Simulation summary

Within r2SCAN+rVV10, one Ne atom in HfAl$_2$O$_5$ (amorphous) (at one cell's bottleneck, in a ring of 3 Al, 1 Hf and 4 O atoms, centred 2.01 Å from the nearest atom of the undisturbed glass, closest contact Ne to O 2.18 Å, at the transition state) (remark: a learned potential made the glass; bonds of the glass change) is found to have a Bader topological charge of Ne of -0.06 e, a maximum atomic displacement of the glass of 0.62 Å and a distortion energy of the glass matrix of 0.72 eV. One Ne atom in amorphous Sc2O3 (at one cell's lowest site, centred 1.94 Å from the nearest atom of the undisturbed glass, closest contact Ne to O 2.42 Å, at rest) was studied in r2SCAN+rVV10 (remark: a learned potential made the glass; bonds of the glass change), where its Bader topological charge of Ne equals -0.06 e, its maximum atomic displacement of the glass equals 0.51 Å and its distortion energy of the glass matrix equals 0.24 eV. Within r2SCAN+rVV10, one Ne atom in amorphous LaAlO3 (at one cell's lowest site, centred 2.56 Å from the nearest atom of the undisturbed glass, closest contact Ne to O 2.64 Å, at rest) (remark: a learned potential made the glass) is found to have a Bader topological charge of Ne of -0.05 e, a maximum atomic displacement of the glass of 0.13 Å and a distortion energy of the glass matrix of 0.05 eV.